Simulation summary

RuCl(CO)3 adsorbed on Ru/Si-terminated CsCl-type RuSi(110) by r2SCAN+rVV10//rev-vdW-DF2 (remark: the same calculation in rev-vdW-DF2 missed its lab check; some starts fell apart, so it may be short-lived) -> formation energy E_f with respect to solid ruthenium and gaseous CH4, H2O, HCl and H2 4.04 eV